DFT results

Formula & Case & Functional & Hirshfeld charge q(Nb) [e] & Hirshfeld charge on the ethyl group [e] & Minimum Hirshfeld charge on a single F atom [e] & Maximum Hirshfeld atomic charge q_max(F) [e] \\
\hline
gaseous NbEtF4 & name: ethyltetrafluoroniobium & ωB97X-D3(BJ) & 1.04 & -0.06 & -0.26 & -0.23 \\